Compound & Symmetry & System & Functional & Remark & Result \\
\hline
aqueous conversion of C6H6O7²⁻ (singlet, closed by a hydrogen bond from an acidic OH to another of its oxygens, protonated at alcohol O and carboxyl O) to C6H6O7²⁻ (singlet, protonated at alcohol O and carboxyl O) & - & ligand, in any protonation state: citrate & r2SCAN-D4/SMD//B3LYP-D4 with no outer waters & not checked against measurements & standard ΔG at 25 °C 30.4 kJ/mol \\
gaseous ScCl3(CO)⁺ & - & doublet, cation of: carbonyltrichloroscandium & ωB97X-D3(BJ) & - & widest Cl–Sc–Cl angle 127 deg \\
a-InGaZnO (In:Ga:Zn = 4:2:3) & - & O atom (bonded to 2 In and 1 Ga; 3.89 Å from the defect) at an O vacancy (charge +2; the missing O was bonded to 1 In, 1 Ga and 2 Zn; nearest metals Zn at 2.1 Å, In at 2.5 Å, Ga at 2.6 Å, Zn at 2.7 Å and Zn at 3.5 Å) & r²SCAN & such values missed their lab check; a learned potential made the glass; includes a lasting rearrangement of the glass & oxygen-17 quadrupolar coupling C_Q 4.03 MHz; quadrupolar asymmetry parameter ηQ 0.82 \\
wurtzite Al0.75Sc0.25N with Ga on 16.7% of the cation sites & - & stress-free, one quasi-random Al28Sc12Ga8N48 cell, lowest unconstrained path found for polarization reversal in 48 formula units & LDA & not checked against measurements & polarization reversal barrier 79.8 meV per formula unit \\
amorphous Si3N4 slab with coverages of 4.3 NH2 nm⁻² and 4.3 NH nm⁻², holding the Mo(cht)(CO)2 fragment left when Mo(cht)(CO)3 loses CO & - & reaction Mo(cht)(CO)2* + H2 → Mo(cht)(CO)(H2)* + CO, lateral cell area: 1.16 nm² & optB88-vdW//r2SCAN+rVV10 & not checked against measurements; its edge-sharing tetrahedra may be unusually reactive; one patch of a glass that a learned potential made; the slab has a lower form & activation energy Ea referenced to the adsorbed state 2.01 eV; TS energy relative to separated reactants 1.91 eV; energy of the adsorbed products relative to the separated reactants 1.34 eV; E(separated products) − E(separated reactants) 1.56 eV; desorption energy of the gaseous by-product 0.22 eV \\
CHCHCHCHC(CH)O* + O* -> CHCHCHCHC(C)O* + OH* on Ir (211) & - & - & RPBE//rev-vdW-DF2 & - & barrier height from the separately adsorbed reactants 1.60 eV \\
amorphous In-Ga mixed oxide with a molar In-to-Ga ratio of 2:1 & - & O atom (bonded to 4 In; 3.17 Å from the defect) at an O vacancy (charge +2; the missing O was bonded to 3 In and 1 Ga; nearest metals In at 2.1 Å, Ga at 2.1 Å, In at 2.4 Å, In at 2.7 Å and Ga at 3.1 Å) & r²SCAN & such values missed their lab check; a learned potential made the glass & oxygen-17 quadrupolar coupling C_Q 2.04 MHz; quadrupolar asymmetry parameter ηQ 0.62 \\
gas-phase dissociation AlH2(iBu) → AlH(iBu) + H & - & - & r2SCAN-D4//ωB97X-D3(BJ) & not checked against measurements & bond dissociation energy D_0 3.40 eV \\
polar orthorhombic (Pca21) ZrO2 with Pr on 6.25% of the cation sites and compensating vacancies on 1.56% of the O sites & - & stress-free, one quasi-random Zr30Pr2O63 cell & HSE06 & - & one third of the trace of the static dielectric tensor at fixed strain 25.8; static dielectric tensor component ε11 at fixed strain, with 1 along the long axis a 21.7; low-frequency dielectric constant along [010], clamped cell 27.1; static dielectric tensor component ε33 at fixed strain, with 3 along the polar axis c 28.7 \\
hexagonal wurtzite AlN containing boron on 8.33% of cation sites, arranged as whole columns along [0001] & - & homogeneous ferroelectric switching via the layered hexagonal (h-BN-like) state, Al44B4N48 supercell, zero external stress & r²SCAN & - & ½ΔP on switching, c-axis component 138.2 μC/cm2 \\
IrGa2 & Cmcm, No. 63 & r2SCAN-optimized geometry with lattice parameters a < c < b & r²SCAN & - & vF (Fermi-surface average) 8.81 ×10⁵ m/s \\
the gas-phase reaction Al(EtCp) → Al + EtCp & - & - & PBE0-D3(BJ) & not checked against measurements & ΔH_rxn at 298 K 380.1 kJ/mol; entropy change on reaction at a temperature of 298 K and a pressure of 1 bar 146 J/(mol K) \\